DFT results

r²SCAN+rVV10 gives orthorhombic Sr<sub>2</sub>Ge(001) on a trigonal GeO<sub>2</sub>(10-10) substrate a shortest nearest-neighbor distance across the interface of 2.35 Å.

HSE06+SOC gives the In<sub>0.4375</sub>Al<sub>0.5625</sub>As<sub>0.75</sub>P<sub>0.25</sub>/In<sub>0.0625</sub>Ga<sub>0.9375</sub>As<sub>0.875</sub>P<sub>0.125</sub> interface grown on In<sub>0.4375</sub>Al<sub>0.5625</sub>As<sub>0.75</sub>P<sub>0.25</sub>(110) a conduction band lineup (In<sub>0.0625</sub>Ga<sub>0.9375</sub>As<sub>0.875</sub>P<sub>0.125</sub> measured from In<sub>0.4375</sub>Al<sub>0.5625</sub>As<sub>0.75</sub>P<sub>0.25</sub>) of -0.550 eV, a valence band lineup (In<sub>0.4375</sub>Al<sub>0.5625</sub>As<sub>0.75</sub>P<sub>0.25</sub> measured from In<sub>0.0625</sub>Ga<sub>0.9375</sub>As<sub>0.875</sub>P<sub>0.125</sub>) of -0.432 eV, a computed band gap E<sub>g</sub> of In<sub>0.4375</sub>Al<sub>0.5625</sub>As<sub>0.75</sub>P<sub>0.25</sub> of 1.83 eV and a computed band gap E<sub>g</sub> of In<sub>0.0625</sub>Ga<sub>0.9375</sub>As<sub>0.875</sub>P<sub>0.125</sub> of 0.843 eV.

r²SCAN+rVV10 with HSE06 band edges predicts that the 2D heterostructure MoSe<sub>2</sub>/Bi<sub>2</sub>Te<sub>3</sub> has a conduction band lineup (MoSe<sub>2</sub> measured from Bi<sub>2</sub>Te<sub>3</sub>) of 1.18 eV.

r²SCAN+rVV10 predicts that hexagonal NbSi<sub>2</sub>(0001) on an orthorhombic TiGe<sub>2</sub>(001) substrate has an ideal work of separation (W<sub>sep</sub>) of 4.49 J/m2, a shortest nearest-neighbor distance across the interface of 2.58 Å and a ΔΦ (NbSi<sub>2</sub> relative to TiGe<sub>2</sub>) of 0.237 eV.

r2SCAN meta-GGA predicts that ordered AgIn<sub>0.5</sub>Ga<sub>0.5</sub>Se<sub>2</sub> (No. 82) has a strain ε of the best symmetry-retaining coincidence lattice with Ge(001) of 6.7 %, a MCIA on the germanium (001) substrate for mismatch up to 2% of 145 Å², a misfit strain for the best simple symmetry-preserving match to Ge(001) of 6.68 % and an epitaxial strain on Ge(001) (best simple match) of 6.7 %.

r²SCAN+rVV10 gives tetragonal YSi<sub>2</sub>(001) on an orthorhombic HfTe<sub>5</sub>(010) substrate an ideal work of separation (W<sub>sep</sub>) of 0.286 J/m2, a shortest nearest-neighbor distance across the interface of 3.06 Å and a ΔΦ (YSi<sub>2</sub> relative to HfTe<sub>5</sub>) of 0.0399 eV.

r²SCAN+rVV10 predicts that body-centered tetragonal In(101) on a hexagonal PdTe(10-10) substrate has an ideal work of separation (W<sub>sep</sub>) of 1.13 J/m2, a shortest nearest-neighbor distance across the interface of 2.70 Å and a ΔΦ (In relative to PdTe) of -0.981 eV.

r²SCAN+rVV10 gives tetragonal Ti<sub>5</sub>Si<sub>4</sub>(001) on a cubic GeTe(100) substrate a shortest nearest-neighbor distance across the interface of 2.45 Å and an interface dipole potential of -0.752 eV.

r²SCAN+rVV10 predicts that CsCl-type HoHg(110) on a monoclinic Sc<sub>2</sub>Si<sub>2</sub>O<sub>7</sub>(110) substrate, lattice match 2 has a shortest nearest-neighbor distance across the interface of 2.21 Å and an interface dipole potential of 0.211 eV.

r²SCAN+rVV10 predicts that zinc-blende AlSb(110) on a chalcopyrite MgGeAs<sub>2</sub>(100) substrate has an ideal work of separation (W<sub>sep</sub>) of 0.945 J/m2, a shortest nearest-neighbor distance across the interface of 2.40 Å and an interface dipole potential of 0.576 eV.

r²SCAN+rVV10 gives tetragonal AgInSe<sub>2</sub>(110) on a cubic PbSe(110) substrate an ideal work of separation (W<sub>sep</sub>) of 0.785 J/m2, a shortest nearest-neighbor distance across the interface of 2.61 Å and an interface dipole potential of 0.636 eV.

r²SCAN+rVV10 with HSE06 band edges predicts that the fcc Cu(111)/wurtzite-stannite Cu<sub>2</sub>MgSiSe<sub>4</sub>(010) interface (remark: this method failed a lab check: a barrier's change between two metals on one substrate) has an n-type barrier height of 0.837 eV and a p-type barrier height of 1.28 eV.

r²SCAN+rVV10 predicts that P63mc CdS(10-10) on I4/mcm TlInTe2(110) has an ideal work of separation (W<sub>sep</sub>) of 0.298 J/m2, a shortest nearest-neighbor distance across the interface of 2.94 Å and an interface dipole potential of 0.709 eV.

r²SCAN+rVV10 gives In(101)/rhombohedral oxyfluoride-type YOF(0001) (remark: this method failed a lab check: a work of adhesion's change between two substrates) a separation work of 0.320 J/m2, a work of adhesion W<sub>ad</sub> (at most 2γ_metal) of 0.319 J/m2 and an equilibrium wetting angle θ<sub>eq</sub> of 112 degrees.

r²SCAN+rVV10 gives rhombohedral RbSmSe<sub>2</sub>(10-14) on a cubic AlP(110) substrate an ideal work of separation (W<sub>sep</sub>) of 0.367 J/m2, a shortest nearest-neighbor distance across the interface of 2.32 Å and an interface dipole potential of -1.31 eV.

r²SCAN+rVV10 gives cubic FeCo(110) on a cubic AgSbF<sub>6</sub>(110) substrate a shortest nearest-neighbor distance across the interface of 1.92 Å and an interface dipole potential of -1.49 eV.